DFT results

* orthorhombic Hf₂ZrNbO₈ in Pmm2, +1.6% biaxial strain parallel to (001): DFT-PBEsol longest Nb bond length in the first coordination shell 2.049 Å, out-of-plane strain normal to (001) -0.700 %
* orthorhombic ordered LiTa₀.₅Nb₀.₅O₃ in Amm2, at 20 GPa: DFT-PBEsol longest Nb bond length in the first coordination shell 1.943 Å, volume change -19.15 %
* NbWGe2Si2 in Cm, +2% biaxial strain in the (001) plane: DFT-PBEsol longest Nb bond length in the first coordination shell 2.829 Å, out-of-plane strain normal to (001) -1.213 %
* monoclinic NbW₆ in C2/m, +1% biaxial strain parallel to (001): DFT-PBE longest Nb bond length in the first coordination shell 2.823 Å, out-of-plane strain normal to (001) -0.834 %
* orthorhombic HfTa₂NbO₈ in Imm2, -0.8% biaxial strain parallel to (100): DFT-r2SCAN longest Nb bond length in the first coordination shell 2.149 Å, out-of-plane strain normal to (100) 0.429 %
* orthorhombic ordered Ta₀.₅Nb₀.₅As in Imm2, -0.5% biaxial strain parallel to (001): DFT-r2SCAN longest Nb bond length in the first coordination shell 2.617 Å, out-of-plane strain normal to (001) 0.504 %
* monoclinic Ti₂Nb₅ in C2/m, +2% biaxial strain parallel to (001): DFT-PBE longest Nb bond length in the first coordination shell 3.422 Å, out-of-plane strain normal to (001) -2.287 %
* monoclinic ordered Hf₀.₅Zr₀.₅NbO₄ in P2/m, ε_[001] = -1.6%, uniaxial: DFT-PBE longest Nb bond length in the first coordination shell 2.192 Å, average lateral strain 0.642 %
* orthorhombic Nb₃V₂N₅ in Amm2, +1% biaxial strain parallel to (100): DFT-PBEsol longest Nb bond length in the first coordination shell 2.196 Å, out-of-plane strain normal to (100) -0.319 %
* orthorhombic MnNbS₄ in Amm2, +2.4% biaxial strain parallel to (100): rev-vdW-DF2 longest Nb bond length in the first coordination shell 2.483 Å, out-of-plane strain normal to (100) -1.230 %
* orthorhombic Ba₂FeNbO₆ in Amm2, +1.6% biaxial strain parallel to (001): DFT-PBE longest Nb bond length in the first coordination shell 2.105 Å, out-of-plane strain normal to (001) -0.900 %
* monoclinic NbWGeSi₃ in Cm, at 8 GPa: DFT-r2SCAN longest Nb bond length in the first coordination shell 2.686 Å, volume change -3.713 %
* orthorhombic NbMo₃S₈ in Imm2, -0.5% biaxial strain parallel to (001): PBE+D3(BJ) longest Nb bond length in the first coordination shell 2.443 Å, out-of-plane strain normal to (001) 0.141 %
* Nb2O5 in Cmmm, -2.4% uniaxial strain along [100]: DFT-PBE longest Nb bond length in the first coordination shell 2.285 Å, average lateral strain 0.793 %
* orthorhombic NbWMo₂S₈ in Pmm2, ε_[010] = -3%, uniaxial: rev-vdW-DF2 longest Nb bond length in the first coordination shell 2.452 Å, average lateral strain 0.146 %
* orthorhombic NbMo₃ in Cmmm, ε_[010] = -1%, uniaxial: DFT-r2SCAN longest Nb bond length in the first coordination shell 2.817 Å, average lateral strain 0.323 %
* monoclinic WNbVSi₆ in P2, ε_[001] = -2.4%, uniaxial: DFT-PBE longest Nb bond length in the first coordination shell 2.705 Å, average lateral strain 0.434 %
* orthorhombic RbNb₂O₅ in Cmmm, -1.5% biaxial strain parallel to (001): DFT-r2SCAN longest Nb bond length in the first coordination shell 2.132 Å, out-of-plane strain normal to (001) 0.309 %
* CdZnNbVO7 in P1: DFT-PBE longest Nb bond length in the first coordination shell 1.946 Å
* TaNbO4 in Cmmm, at 10 GPa: DFT-PBEsol longest Nb bond length in the first coordination shell 2.051 Å, volume change -3.479 %
* NbPtS4 in C2/m, at 0.5 GPa: PBE+D3(BJ) longest Nb bond length in the first coordination shell 2.472 Å, volume change -1.224 %
* orthorhombic Ta₂Cr₃NbC₆ in Pmmm, ε_[010] = -0.75%, uniaxial: DFT-PBEsol longest Nb bond length in the first coordination shell 2.171 Å, average lateral strain 0.102 %
* monoclinic Nb₃W₃C₅ in Cm, +1.6% biaxial strain parallel to (001): DFT-r2SCAN longest Nb bond length in the first coordination shell 2.301 Å, out-of-plane strain normal to (001) -1.115 %
* Ruddlesden–Popper Li₂SrNb₂O₇ in Cmcm, ε_[010] = -1%, uniaxial: DFT-PBEsol longest Nb bond length in the first coordination shell 2.100 Å, average lateral strain 0.364 %